DFT results

At the r²SCAN level, Sr9Mn2Bi6O2 [P4mm] shows a density of 5.93 g/cm³, an energy above competing phases of 58 meV/atom, a cohesive energy of 3.54 eV/atom and a states at Fermi level of 0.11 per eV per atom.
At the r²SCAN level, triclinic LiBrF$_{4}$ [P$\bar{1}$] shows a computed band gap of 3.86 eV.